Simulation summary

Formula; Space group; Functional; Result
La2RuGa2; C2/m; r2SCAN; "interband imaginary permittivity ε″ at 3 eV 13; interband imaginary permittivity ε″ at 5 eV 7.1"
Sn4PtRh; P4/mmm, No. 123; r2SCAN; "minimum rhodium–tin bond distance d_min 2.75 Å; minimum platinum–tin bond distance d_min 2.79 Å"